[DFT-r2SCAN] CoPtCu2 [I4/mmm]: near-Fermi-level density of states (DOS, window half-width ≈ 0.2 eV) = 0.549 states/eV per atom, average Fermi velocity = 4.733 10⁵ m/s, spin polarization near the Fermi level = -51.10 %, largest local magnetic moment (spin contribution) = 2.175 μ_B
[DFT-r2SCAN] Bi1 Cs1 Na2 [Pmmn, orthorhombic], germanium replacing bismuth, 25% Ge doping (remark: doubtful): unit cell dimension b = 7.628 angstrom, c = 7.811 angstrom
[DFT (LDA)] Cd5 Mg1 S2 Se4 [R3, rhombohedral], neutral cadmium vacancy defect (next to 4 Se), calculated in a cell of 24 atoms (remark: doubtful: the moment doesn't fit the electron count, so bands are partly filled on this k-mesh): net magnetic moment of the simulation cell (spin only) = 1.502 μ_B, largest local magnetic moment (spin contribution) = 0.339 μ_B
[DFT-HSE06] C15 NbCr₂, lead replacing chromium, sublattice concentration 1/16: near-Fermi-level density of states (DOS, window half-width ≈ 0.4 eV) = 0.582 states/eV per atom